DFT results

gas-phase ligand exchange NbH3Cp2 + SiH2Cl2 → NbH2Cp2Cl + SiH3Cl by ωB97X-D3(BJ) -> length of the newly formed Nb–Cl bond in the first product 2.50 angstrom, Mayer bond index for the Nb-Cl bond formed in the first product 0.84, Hirshfeld stockholder charge on the first product's niobium atom 0.50 e, length of the newly formed Si–H bond in the second product 1.48 angstrom, Mayer bond order (MBO) of the newly formed Si–H bond in the second product 0.95, q(Si) (Hirshfeld, second product) 0.34 e